Computed values

Task: estimate the r²SCAN result for ZrTiSi₄ (C2/m) (m/n superlattice, m = 2, n = 2).
Answer: mean Ti–neighbor distance (10 nearest neighbors) 2.718 Å and mean Zr–neighbor distance (10 nearest neighbors) 2.768 Å